orthorhombic Ti2Ni2GeSi (100) surface [Pmn2_1], 5.5 Å film by optB88-vdW => work function 4.41 eV